Calculated properties

formula; case; functional; remark; free energy ΔG of the fourth reaction intermediate referenced to infinitely separated reactants (adduct, 25 °C) [kJ/mol]; G_rel of the 4th TS (Si–N bond-breaking step, 25 °C, separated reactants as reference) [kJ/mol]
the aqueous cleavage of the Si-N bond of Si(NHSiH3)2(NH2)-NHSiH3 (a cluster model of silicon nitride) by HF; 3 further explicit waters, etchant at 1 mol/L, associative path; LC-ωPBE-D3(BJ)/SMD//B3LYP-D4; this method missed its lab check; -7.7; 3.1